r2SCAN+rVV10 gives a Cl atom (bonded to H, and to Al of the surface; donating an H bond to F) of intact adsorbed HCl on a-Al2O3 (7.2 F/nm²) (surface concentration Γ = 0.90 nm⁻²) (remark: one small patch, and a learned potential made the glass; the surface is metastable, as it has a lower form; a bond of the surface opens) a bond length Cl-H of 1.36 Å, a bond length Cl-Al (to the surface) of 2.48 Å, a hydrogen-bond length from H to its acceptor (donated to F) of 1.54 Å and a height above the adsorbate-free surface's top heavy atom of 0.6 Å.